{"formula": "CeHoH2I4", "sg": "P-6m2, #187", "xc": "r2SCAN+rVV10", "net moment without the 4f moments of Ho [μB per formula unit]": 1, "magnetisation without the 4f moments of Ho [T]": 0.053}